DFT results

Crystal & Space group & Case & Method & Remark & Result \\
\hline
gas-phase dissociation TaEtCl2 → TaCl2 + C2H5 & - & - & PBE0-D3(BJ)//ωB97X-D3(BJ) & not checked against measurements; a ground state's spin is unsure & bond dissociation energy at 0 K 2.82 eV \\
one Mo atom on free-standing monolayer 1H-MoSe2 with O in place of one Se of the upper face & - & at the transition state for passing through & r2SCAN+rVV10 & - & vertical displacement from the sheet midplane, upward positive -2.47 Å; Bader partial charge of molybdenum 0.74 e; atomic moment of molybdenum by Hirshfeld analysis 1.80 Bohr magnetons; total spin moment M_tot 2 Bohr magnetons; minimum Mo–Se distance 2.37 Å; closest Mo-Mo contact 2.56 Å \\
surface reaction Al(CH₂CHCH₂)I_ads → Al(CH₂CHCH₂)_ads + I_ads on IrAl(110), Al/Ir termination & - & - & rev-vdW-DF2 & DFT didn't follow the whole path & r(Al···I) of the scissile bond in the transition structure 2.87 Å; transition-state imaginary-mode wavenumber with immobile slab atoms, sign dropped 18 cm^-1; q_ads(TS), net Bader charge 0.83 e; zero-point energy correction to the forward activation energy -0.01 eV \\
bulk HfF₄ crystal & C2/c & etch reaction HfF4(s) + CH3OH(g) → HfF3(OCH3)(g) + HF(g) & r2SCAN+rVV10 & - & overall reaction energy per atom removed 3.09 eV \\